PET-OMat-S (machine-learned potential) run on CaHgBr2 [R-3m], (11-20) surface, 8.3 Å film finished: surface energy = 0.16 J/m²